## amorphous In-Ga-O with In:Ga = 2:1, In atom (bonded to 6 O at 2.13 to 2.29 Å), defect-free, quenched sample 6
HSE06 on r2SCAN geometries results
remark: such values missed their lab check, which had only other elements; a learned potential made the glass
QCC C_Q for In-115: -100 MHz

## amorphous In-Zn-O with In:Zn = 2:1, In atom (bonded to 5 O; 2.38 Å from the defect) at an O vacancy (charge +2; the missing O was bonded to 4 In and 1 Zn; nearest metals In at 2.3 Å, In at 2.3 Å, Zn at 2.4 Å, In at 2.4 Å and In at 2.5 Å)
HSE06 on r2SCAN geometries results
remark: such values missed their lab check, which had only other elements; a learned potential made the glass
QCC C_Q for In-115: 218 MHz

## a-InGaZnO (In:Ga:Zn = 4:1:1), In atom (bonded to 6 O at 2.09 to 2.26 Å), defect-free, quenched sample 6
HSE06 on r2SCAN geometries results
remark: such values missed their lab check, which had only other elements; a learned potential made the glass; the sign means little, as η is near 1
QCC C_Q for In-115: -150 MHz

## amorphous In-Zn-O with In:Zn = 5:1, In atom (bonded to 5 O; 3.79 Å from the defect) at an O vacancy holding one H (charge -1; as H on metal; the missing O was bonded to 4 In; nearest metals In at 2.0 Å, In at 2.2 Å, In at 2.3 Å, In at 2.4 Å and Zn at 3.3 Å)
LAK on r2SCAN geometries results
remark: such values missed their lab check, which had only other elements; a learned potential made the glass; it may ionize in a larger cell; metals trap two of the electrons, and in HSE06 such forms are almost never as stable as charge +1
QCC C_Q for In-115: -115 MHz